Computed values

[DFT (LDA)] WSI4 (space group P-1, #2) (remark: doubtful): harmonic mean of the directional hole effective masses = 0.652 m_0
[HSEsol] MnP-type molybdenum monoarsenide (space group Pnma, #62), -0.75% uniaxial strain along [010]: mean density of states in a window of roughly ±0.2 eV centred on EF = 0.333 states/eV per atom, energy relative to the unstrained structure = 0.684 meV per atom, axial stress under uniaxial loading (tensile positive) = -1.719 GPa
[N12] SrYFe2O5 (space group P4/mmm, #123) (remark: doubtful): volume = 11.3 A^3/atom
[PET-OMat-S (machine-learned potential)] Zr2Co3NiSi4 (space group P-4m2, #115): bulk modulus B = 170 GPa
[vdW-DF3-opt2] Sn2S3Te (space group P3m1, #156): calculated bandgap energy = 0.00 eV
[r²SCAN+D3(BJ)] HgGaSSe (space group P63mc, #186), on the lattice of InGaSSe: mean density of states in a window of roughly ±0.2 eV centred on EF = 0.594 states/eV per atom
[DFT-r2SCAN] Li6AsP (space group P-6m2): formation energy = -0.80 eV atom⁻¹
[r²SCAN+D3(BJ)] C4H10N4Se2 (space group P-1, #2), at 4 GPa (remark: doubtful): harmonic mean of the directional hole effective masses = 1.473 m_0
[DFT-PBEsol] CoNiPt6 (space group I4/mmm): volume = 14.0 A^3/atom
[DFT-HSE06] MnFe6 (space group C2/m, #12), +3% uniaxial strain along [010], other dimensions held (remark: not the ground state; doubtful: it relaxed to a cell whose proportions differ from the given one's by over 8%): calculated bandgap energy = 0.00 eV
[SCAN+rVV10] trititanium aluminide (Ti3Al) (space group P63/mmc, #194), +1.8% shear strain between [1-100] and [0001]: energy relative to the unstrained structure = 1.363 meV per atom, σ_shear = 1.371 GPa
[DFT-PBEsol] BaSrAgCuO4 (space group Pmmm, #47): volume = 14.6 A^3/atom